{"compound": "CsLi4Cl5", "space_group": "Amm2", "method": "r2SCAN", "static permittivity": 6}
{"compound": "K8Li6Be6GeF30", "space_group": "P3", "method": "r²SCAN+rVV10", "static permittivity": 4}